Simulation summary

(001) Sc2Ge surface in P4/nmm, #129, 22.3 Å film; vdW-DF3-opt2; computed band-gap energy: 0.00 eV